Simulation summary

When a Si atom (in C3H7ClSi; bonded to C and Cl, and to O and Ru of the surface) of reacted Si(nPr)Cl3 (split into C3H7ClSi (on O and Ru) and 2 × Cl (on Ru)) on Ru(0001), with a quarter layer of O in hcp hollows (2×2) (coverage 0.99 per nm²) is calculated with PBEsol ΔSCF on r²SCAN+rVV10 geometries (remark: its lab check passed, but had no case like this; other products may be lower), the core-level Si 2p3/2 binding energy (from the Fermi level, calibrated to one measured line) is 100.29 eV.
When a surface Si atom (bonded to H and 3 Si; 0.3 Å below the adsorbate-free surface's top heavy atom) beside reacted HF (split into F (on Si) and H (on Si)) on clean Si(100)-p(2×2) with buckled dimers (adsorbed at an areal density of 0.85/nm²) is calculated with PBEsol ΔSCF on r²SCAN+rVV10 geometries (remark: other products may be lower), the core-level Si 2p3/2 binding energy (from the vacuum level of the adsorbate-free surface, calibrated to one measured line) is 104.38 eV and the core-level Si 2p3/2 binding-energy shift (relative to the substrate's own line) is 0.04 eV.
We ran HSE06 ΔSCF on r²SCAN+rVV10 geometries on a surface Si atom (bonded to 4 N, and to N of the adsorbate; 1.7 Å below the adsorbate-free surface's top heavy atom) beside intact adsorbed HNMe2 on amorphous Si3N4 bearing 4.3 NH2 groups and 4.3 NH groups per square nanometer (adsorbed at an areal density of 0.86/nm²) (remark: its lab check passed, but had no case like this; one small patch, and a learned potential made the glass; the surface is metastable, as it has a lower form) and found that its core-level Si 2p3/2 binding energy (from the vacuum level of the adsorbate-free surface, calibrated to one measured line) is 105.46 eV and its core-level Si 2p3/2 binding-energy shift (relative to the substrate's own line) is 0.19 eV.
When a Si atom (in a molecule with no bond to the surface; bonded to N and 3 C) of intact adsorbed trimethyl(pyrrolidino)silane on amorphous SiO2 surface at a coverage of 4.1 OH per nm² (adsorbed at an areal density of 0.69/nm²) is calculated with HSE06 ΔSCF on r²SCAN+rVV10 geometries (remark: its lab check passed, but had no case like this; one small patch, and a learned potential made the glass; the surface is metastable, as it has a lower form; at best metastable, as a reacted form is lower), the core-level Si 2p3/2 binding energy (from the vacuum level of the adsorbate-free surface, calibrated to one measured line) is 106.40 eV and the core-level Si 2p3/2 binding-energy shift (relative to the substrate's own line) is -2.51 eV.
We ran r²SCAN ΔSCF on r²SCAN+rVV10 geometries on a Si atom (bonded to N and 3 C; one of 2 alike) of intact adsorbed SiMe3(NHSiMe3) on hydroxylated m-HfO2(-111) slab with 2.3 singly coordinated and 2.3 bridge-bonded OH groups per nm² of surface (adsorbed at an areal density of 0.76/nm²) (remark: its lab check passed, but had no case like this) and found that its core-level Si 2p3/2 binding energy (from the vacuum level of the adsorbate-free surface, calibrated to one measured line) is 105.85 eV.
We ran r²SCAN ΔSCF on r²SCAN+rVV10 geometries on a surface Si atom (bonded to 3 Co and Si, and to C of the adsorbate; level with the adsorbate-free surface's top heavy atom) beside intact adsorbed HCHO on Si-terminated bare CoSi2(111) surface (outermost trilayer Si-Co-Si) (adsorbed at an areal density of 0.91/nm²) (remark: its lab check passed, but had no case like this) and found that its core-level Si 2p3/2 binding energy (from the Fermi level, calibrated to one measured line) is 98.96 eV, its core-level Si 2p3/2 binding-energy shift (relative to the substrate's own line) is -0.43 eV, its initial-state part of the Si 2p3/2 shift (relative to the substrate's own line) is -0.32 eV and its final-state (screening) part of the Si 2p3/2 shift (relative to the substrate's own line) is -0.11 eV.
When a Si atom (in Cl2Si; bonded to 2 Cl, and to 3 Ir of the surface) of reacted SiHCl3 (split into Cl2Si (on Ir), H (on Ir) and Cl (on Ir)) on pristine Ir(111) (adsorbed at an areal density of 0.98/nm²) is calculated with PBEsol ΔSCF on r²SCAN+rVV10 geometries (remark: its lab check passed, but had no case like this; other products may be lower), the core-level Si 2p3/2 binding energy (from the Fermi level, calibrated to one measured line) is 100.79 eV.
We ran r²SCAN ΔSCF on r²SCAN+rVV10 geometries on a surface Si atom (bonded to 4 Ni and Si, and to O of the adsorbate; 0.1 Å below the adsorbate-free surface's top heavy atom; one of 2 alike) beside intact adsorbed hexafluoroacetylacetone (enol) on bare NiSi(010), in the setting Pnma, whose b is the shortest axis (coverage 0.89 per nm²) (remark: its lab check passed, but had no case like this; the thin slab distorts; the surface is metastable, as it has a lower form) and found that its core-level Si 2p3/2 binding energy (from the Fermi level, calibrated to one measured line) is 100.04 eV, its core-level Si 2p3/2 binding-energy shift (relative to the substrate's own line) is 0.47 eV, its initial-state part of the Si 2p3/2 shift (relative to the substrate's own line) is 0.35 eV and its final-state (screening) part of the Si 2p3/2 shift (relative to the substrate's own line) is 0.12 eV.